First-principles data

Task: estimate the r2SCAN result for Ti3NbB4 in Pm.
Answer: minimum B–B interatomic distance 1.82 Å, dNN(Ti–B) 2.35 Å and dNN(Nb–B) 2.38 Å

Task: estimate the r²SCAN+rVV10 result for K₂Pb₃(CO₃)₃F₂ in P6₃/mmc.
Answer: in-plane (ab) electron effective mass 0.89 m_e and electron effective mass along c 0.37 m_e

Q: What does r²SCAN+rVV10 shifted to the HSE06 gap give for ZnScInTe₃ in Pnma?
A: The refractive index extrapolated to infinite wavelength is 3.39, the electronic part of the relative permittivity (εel) is 11.5, the refractive index at 589 nm is 4.33, the optical birefringence (λ → ∞) is 0.068, the birefringence at 589 nm is 0.298 and the threshold energy for direct absorption of 1 per micrometer is 1.56 eV.

Task: estimate the r2SCAN result for Y2Rh2Pd in P4/mbm.
Answer: V/N 20 Å^3/atom

Task: estimate the r2SCAN result for Cu3Ag in C2/c.
Answer: ħω_p 8.27 eV, r.m.s. Fermi speed 11.0 ×10⁵ m/s, resistivity–mean free path product (ρλ) 8.20 ×10⁻¹⁶ Ω m², smallest intraband plasma frequency 7.81 eV, largest intraband plasma frequency 8.59 eV and best-axis ρλ 7.65 ×10⁻¹⁶ Ω m²

Task: estimate the r²SCAN+U result for Fe2P5O15 in Pc.
Answer: dNN(P–O) 1.47 Å and dNN(Fe–O) 1.96 Å

Q: What does r2SCAN give for Sr₂Au₃Zn₄Sn in P-4m2?
A: The worst-axis ρ0λ is 52.7 ×10⁻¹⁶ Ω m².

Task: estimate the r2SCAN result for BaY₂Si₂O₇F₂ in P-1.
Answer: n(Ba 5p) per atom summed over filled states 5.9, band center ε_5p − E_VBM of occupied Ba states -10.07 eV, n(Y 4d) per atom summed over filled states 1.1, band center ε_4d − E_VBM of occupied Y states -3.07 eV, n(Si 3p) per atom summed over filled states 0.9 and band center ε_3p − E_VBM of occupied Si states -3.94 eV

Task: estimate the r2SCAN result for V₆CrAl in Amm2.
Answer: calculated density 6.04 g cm⁻³

Q: What does r2SCAN give for SrNi₃B in Imma?
A: The color coordinate L* is 81, the redness (a*) is -1, the b* value is 7 and the C* is 7.

Task: estimate the r2SCAN result for AgCuZnF₆ in P-31c.
Answer: V/N 13 Å^3/atom

Task: estimate the r²SCAN shifted to the HSE06 gap result for Cu₂HgSiSe₄ in I-42m.
Answer: computed energy difference ΔE (absorption onset minus band gap) 0.03 eV, threshold energy for direct absorption of 10 per micrometer 1.93 eV, α_direct at λ = 589 nm 12 per μm and ideal solar cell efficiency η (thickness L = 0.5 μm, direct absorption) 29.7 %